Computed values

Pt dissolved in HfB2 in No. 191 (chemical potentials bounded by the elemental phases or spontaneous vacancy formation, competing compounds not considered) was studied in DFT-r2SCAN (remark: this method missed its lab check; may not be converged with the cell's size; this route is in doubt), where its equilibrium activation energy of diffusion by Hf vacancies, from its most stable site (Hf-rich) equals 12.48 eV and its equilibrium activation energy of diffusion by Hf vacancies, from its most stable site (B-rich) equals 5.80 eV.